Calculated properties

Cs2CuRhF6 (Fm-3m) was studied in r²SCAN, where its energy at which optical absorption first reaches 10 per micrometre equals 1.078 eV, its 589 nm reflectivity equals 59.41 % and its real part of the complex refractive index at 589 nm equals 0.342.
Within HSE12, SrHfP2O8 (P-3) is found to have an energy at which optical absorption first reaches 10 per micrometre of 7.420 eV, a 589 nm reflectivity of 6.568 %, a real part of the complex refractive index at 589 nm of 1.689, an optical extinction coefficient at a wavelength of 589 nm of 0.000, a real part of the complex refractive index at 193 nm of 1.933 and an optical extinction coefficient at a wavelength of 193 nm of 0.000.